First-principles data

| Compound | Space group | Case | Method | Result |
|---|---|---|---|---|
| Ba2LuBiO6(01-12) surface | R-3, rhombohedral | - | r²SCAN | surface energy 1.08 J/m2 |
| CaZnF4 | Cmc21 | - | AFQMC on cohesion (against r²SCAN) | correction by AFQMC to the cohesive energy -0.09 eV per atom |
| SrZrSi2O7 | P2_1/c, monoclinic | - | r²SCAN | density 3.91 g/cm³; energy above competing phases 9 meV/atom; cohesive energy 6.68 eV/atom |
| MgBeTe2 | I-42d | (103) surface | r²SCAN | surface energy 0.49 J/m2 |